model 3 of SiO₂ on polar 4H-SiC surfaces, C atom (bonded to 3 Si at 1.78 to 1.79 Å; 3.1 Å from the defect's centre; 0.8 Å into the 4H-SiC from the interface at the C face (000-1) of 4H-SiC) at a C dangling bond (backed by three Si) with added F (charge -2; 0.1 Å into the 4H-SiC from the interface at the C face (000-1) of 4H-SiC) in a stack; HSE06 (remark: one small model of the interface); ground-state IAO charge of C: -1.19 e